With transition-state theory on r²SCAN+rVV10, we obtain for one HCl molecule in H-containing amorphous SiOCN (11 at.% H, simulated as Si40O40N18C10H14) (passing through a ring of 7 Si, 2 N and 5 O at one periodic cell's bottleneck, centred 1.75 Å from the nearest atom of the undisturbed structure, closest contact 1.84 Å between H of the gas and O of the glass) (remark: not checked against measurements; the glass is a bond-switching model; for the intact gas, which may also react with the glass; uncertain by an order of magnitude or more; a real film may be far more permeable) a log10 P at 200 °C for that cell (dilute-gas permeability P in mol/(m·s·Pa)) of -44.5 and a log10 P at 400 °C for that cell (dilute-gas permeability P in mol/(m·s·Pa)) of -35.9.
With transition-state theory on PBE0-D3(BJ) on r²SCAN+rVV10 geometries, we obtain for one H2O molecule in a-SiO2 (1 OH per 6 Si, Si36O75H6 supercell) (remark: not checked against measurements; the glass is a bond-switching model; uncertain by an order of magnitude or more; a real film may be far more permeable; in some cells a lower path may be missing) a dilute-gas permeability at 200 °C (log10 of the value in mol/(m s Pa), median of 5 cells) of -18.8 and a dilute-gas permeability at 400 °C (log10 of the value in mol/(m s Pa), median of 5 cells) of -17.8.
Calculations on one Xe atom in C96H54 model of a-C:H at 36 at% H with transition-state theory on r²SCAN+rVV10 (remark: not checked against measurements; the glass is a bond-switching model; uncertain by an order of magnitude or more; a real film may be far more permeable; in some cells the gas is partly an ion, which semilocal DFT favours) yield a dilute-gas permeability at 25 °C (log10 of the value in mol/(m s Pa), median of 5 cells) of -86.0, a dilute-gas permeability at 200 °C (log10 of the value in mol/(m s Pa), median of 5 cells) of -59.5 and a dilute-gas permeability at 400 °C (log10 of the value in mol/(m s Pa), median of 5 cells) of -46.1.
Calculations on one Cl2 molecule in densified amorphous SiO2 network (at the migration bottleneck of one glass model, inside a ring with 9 Si and 9 O members, centred 1.96 Å from the nearest atom before gas insertion, tightest contact 2.59 Å from guest Cl to host O) with transition-state theory on r²SCAN+rVV10 (remark: not checked against measurements; the glass is a bond-switching model; for the intact gas, which may also react with the glass; uncertain by an order of magnitude or more; a real film may be far more permeable) yield a log10 P at 25 °C for that cell (dilute-gas permeability P in mol/(m·s·Pa)) of -60.6, a log10 P at 200 °C for that cell (dilute-gas permeability P in mol/(m·s·Pa)) of -44.3, a log10 P at 400 °C for that cell (dilute-gas permeability P in mol/(m·s·Pa)) of -36.0 and a log10 P at 900 °C for that cell (dilute-gas permeability P in mol/(m·s·Pa)) of -27.5.
With transition-state theory on r²SCAN+rVV10, we obtain for one CO molecule in Si32C16O48H32 supercell representing OSG (SiCOH) with one CH2 bridge per three oxygen bridges (at the diffusion bottleneck of one model cell, within a ring of 8 silicon, 2 carbon and 6 oxygen atoms, centred 1.32 Å from the nearest atom of the undistorted glass, with a closest contact of 2.35 Å between O and H) (remark: not checked against measurements; the glass is a bond-switching model; the top is approximate, as no saddle converged; uncertain by an order of magnitude or more; a real film may be far more permeable) a log10 P at 25 °C for that cell (dilute-gas permeability P in mol/(m·s·Pa)) of -23.8, a log10 P at 200 °C for that cell (dilute-gas permeability P in mol/(m·s·Pa)) of -20.5 and a log10 P at 400 °C for that cell (dilute-gas permeability P in mol/(m·s·Pa)) of -18.8.
With transition-state theory on PBE0-D3(BJ) on r²SCAN+rVV10 geometries, we obtain for one H2O molecule in amorphous silicon oxycarbide with 9% C and no H (modelled as Si42C10O64) (remark: not checked against measurements; the glass is a bond-switching model; may hold only below about 10^1 Pa; for the intact gas, which may also react with the glass; uncertain by an order of magnitude or more; a real film may be far more permeable; in some cells the gas only turns or shifts at the saddle, or the top is approximate, as no saddle converged) a dilute-gas permeability at 25 °C (log10 of the value in mol/(m s Pa), median of 5 cells) of -17.0.
With transition-state theory on rev-vdW-DF2 on r²SCAN+rVV10 geometries, we obtain for one Ar atom in porous low-k organosilicate glass (SiCOH) with two methyl groups per three Si atoms (simulated as Si27C18O45H54) (remark: not checked against measurements; the glass is a bond-switching model; may be far too high, as there is hardly a barrier; uncertain by an order of magnitude or more; a real film may be far more permeable; in some cells the top is approximate, as no saddle converged) a dilute-gas permeability at 25 °C (log10 of the value in mol/(m s Pa), median of 5 cells) of -11.3, a dilute-gas permeability at 200 °C (log10 of the value in mol/(m s Pa), median of 5 cells) of -11.8 and a dilute-gas permeability at 400 °C (log10 of the value in mol/(m s Pa), median of 5 cells) of -12.0.
Calculations on one Kr atom in phosphosilicate glass (PSG) with P:Si = 1:8 (Si32P4O74 model) (at the migration bottleneck of one glass model, inside a ring with 9 Si and 9 O members, centred 1.37 Å from the nearest atom before gas insertion, tightest contact 2.73 Å from guest Kr to host O) with transition-state theory on r²SCAN+rVV10 (remark: not checked against measurements; the glass is a bond-switching model; uncertain by an order of magnitude or more; a real film may be far more permeable) yield a log10 P at 25 °C for that cell (dilute-gas permeability P in mol/(m·s·Pa)) of -40.0, a log10 P at 200 °C for that cell (dilute-gas permeability P in mol/(m·s·Pa)) of -30.5, a log10 P at 400 °C for that cell (dilute-gas permeability P in mol/(m·s·Pa)) of -25.7 and a log10 P at 900 °C for that cell (dilute-gas permeability P in mol/(m·s·Pa)) of -20.8.
With transition-state theory on PBE0-D3(BJ) on r²SCAN+rVV10 geometries, we obtain for one CH4 molecule in amorphous SiC:H with a hydrogen content of 42 at.% (simulation cell Si40C44H60) (remark: not checked against measurements; the glass is a bond-switching model; uncertain by an order of magnitude or more; a real film may be far more permeable; in some cells a lower path may be missing) a dilute-gas permeability at 25 °C (log10 of the value in mol/(m s Pa), median of 5 cells) of -56.4, a dilute-gas permeability at 200 °C (log10 of the value in mol/(m s Pa), median of 5 cells) of -41.3 and a dilute-gas permeability at 400 °C (log10 of the value in mol/(m s Pa), median of 5 cells) of -33.5.
With transition-state theory on r²SCAN+rVV10, we obtain for one CH4 molecule in amorphous SiBCN with 8% H (modelled as Si28B24N54C8H10) (at one cell's bottleneck, in a ring of 4 Si, 3 B and 7 N atoms, centred 1.54 Å from the nearest atom of the undisturbed glass, closest contact H to B 1.56 Å) (remark: not checked against measurements; the glass is a bond-switching model; may hold only below about 10^5 Pa; for the intact gas, which may also react with the glass; uncertain by an order of magnitude or more; a real film may be far more permeable) a log10 P at 25 °C for that cell (dilute-gas permeability P in mol/(m·s·Pa)) of -101.0.
With transition-state theory on r²SCAN+rVV10, we obtain for one CO2 molecule in OSG network (SiCOH) of composition Si30C10O55H30 with a third as many CH3 groups as silicon atoms (single-cell bottleneck, center-to-nearest-atom distance 1.24 Å in the pristine glass, closest approach 2.37 Å between C and H) (remark: not checked against measurements; the glass is a bond-switching model; may hold only below about 10^5 Pa; one of the path's saddles is unconfirmed, so the barrier may be too low; uncertain by an order of magnitude or more; a real film may be far more permeable) a log10 P at 25 °C for that cell (dilute-gas permeability P in mol/(m·s·Pa)) of -18.4.